Simulation summary

r2SCAN+rVV10 run on SnIr2TeSe2 (P21) finished: V/N = 20 Å³ per atom
r2SCAN run on orthorhombic LaCeLuPN5(101) surface (Fmmm, No. 69) finished: surface energy σ = 1.5 J m⁻²
r2SCAN run on orthorhombic KInO2 (Pbca, No. 61) finished: V/N = 18 Å³ per atom
r2SCAN run on tetragonal TaMoC2 (P4/mmm, No. 123) finished: volumetric mass density = 11.62 g/cc, energy of cohesion = 7.46 eV/atom, DOS at the Fermi level = 0.444 per eV per atom
r2SCAN run on cubic Ho8Ir7Si (Pm-3m, No. 221) finished: V/N = 20 Å³ per atom
r2SCAN run on monoclinic Lu2Hf2O7(20-3) surface (Cm, No. 8) finished: surface energy σ = 1.2 J m⁻²
DD-r2SCANH with spin-orbit coupling run on (CO2)(TeF6) (P-1) finished: DD-r2SCANH minimum direct gap minus fundamental gap = 0.09 eV
r2SCAN run on hexagonal ZrMnGe (P6_3mc, No. 186) finished: K0 = 113 GPa
r2SCAN+U+rVV10 run on MgMn2Si4O12 (P-1) finished: V/N = 12 Å³ per atom
r2SCAN run on hexagonal ZrNi5 (P6_3mc, No. 186) finished: K0 = 196 GPa
r2SCAN run on orthorhombic Mo20FeSi42 (Immm, No. 71), interstitial hydrogen atom (H_i) finished: binding energy of an extra hydrogen atom to the host lattice = -1.32 eV, ΔV on adding one H atom = 3.4 Å^3, difference in total cell magnetic moment (with minus without one interstitial H atom) = 0.07 μB
r2SCAN run on orthorhombic MoGa2 (Cmcm, No. 63) finished: K0 = 164 GPa
the study of adsorption in HSE06+D4 (starting from r2SCAN's structures) run on orthorhombic Zr3In(001) surface (Pmma, No. 51) finished: adsorption energy ΔE_H calculated with HSE06+D4 = -0.35 eV
r2SCAN run on tetragonal NaSr7Ti8N16 (P4mm, No. 99), interstitial hydrogen atom (H_i) finished: binding energy of an extra hydrogen atom to the host lattice = 1.47 eV, ΔV on adding one H atom = 1.7 Å^3, difference in total cell magnetic moment (with minus without one interstitial H atom) = 0.00 μB
r2SCAN run on monoclinic SrNd2Ga2O7 (P2_1/c, No. 14) (remark: 4f moments left out) finished: net spin moment = 0.0 μB/atom
r2SCAN run on MgCrO4 (R-3c) finished: net spin moment = 0.0 μB/atom
r2SCAN run on orthorhombic Mo5N8(001) surface (Cmcm, No. 63), slab: large finished: DFT-r2SCAN adsorption energy of atomic hydrogen = -1.41 eV
HSE06 run on rhombohedral Mg7Sn9F48 (R-3, No. 148) finished: calculated band gap with SOC = 4.03 eV
r2SCAN run on rhombohedral Mn3In2Te3O18 (R32, No. 155), neutral vacancy on the oxygen sublattice (V_O), O-rich finished: energy of formation = 2.3 eV
r2SCAN run on Ti2TaC2N (P63/mmc) finished: volumetric mass density = 8.49 g/cc, decomposition energy ΔEd (compound minus competing phases) = 19 meV per atom, energy of cohesion = 7.46 eV/atom, DOS at the Fermi level = 0.23 per eV per atom
r2SCAN+D4 run on orthorhombic Pa3GeSe2 (Immm, No. 71) finished: net spin moment = 0.0 μB/atom
r2SCAN run on tetragonal V3WRe3Os2Al(100) surface (I4/mmm, No. 139) finished: work function Φ = 5.0 eV
r2SCAN run on triclinic In2W2Mo3O10 (P-1, No. 2) finished: volumetric mass density = 7.01 g/cc, energy of cohesion = 5.63 eV/atom, DOS at the Fermi level = 0.14 per eV per atom
r2SCAN run on tetragonal Ti4Ni15Sb (P4/m, No. 83) finished: volumetric mass density = 8.52 g/cc, decomposition energy ΔEd (compound minus competing phases) = 16 meV per atom, energy of cohesion = 4.94 eV/atom, DOS at the Fermi level = 0.29 per eV per atom
r2SCAN run on tetragonal MnFeCo2Ni2GaGe (P-4m2, No. 115) finished: net spin moment = 1.4 μB/atom
HSE06 run on Ba4Sc2Hf2O11 (P4/mmm) finished: ΔHf = -3.4 eV/atom
PBEsol run on LaY5W4Sb2O24 (P2) finished: elastic shear modulus = 62 GPa, Young modulus = 160 GPa
r2SCAN run on tetragonal TmAgSe2 (P-42_1m, No. 113) finished: volumetric mass density = 7.62 g/cc, decomposition energy ΔEd (compound minus competing phases) = -3 meV per atom; vs experiment: TmAgSe2 (orthorhombic, AgErSe2 type, P212121): density = 7.35 g/cm³ (X-ray density)
r2SCAN run on Ca8Ga12O25(O2) (Cmm2), (131) surface finished: surface energy σ = 1.1 J m⁻²
r2SCAN run on orthorhombic LiF (Pnma, No. 62) finished: ΔHf = -3.1 eV/atom; vs experiment: LiF (Fm-3m): formation enthalpy = -611.7 kJ/mol, or -3.17 eV/atom (298 K)
r2SCAN+rVV10 run on tetragonal La2Pt2In (P4/mbm, No. 127) finished: elastic shear modulus = 33 GPa, Young modulus = 88 GPa
r2SCAN+rVV10 run on orthorhombic Li4MgSiTe4I2 (C222, No. 21) finished: net spin moment = 0.0 μB/atom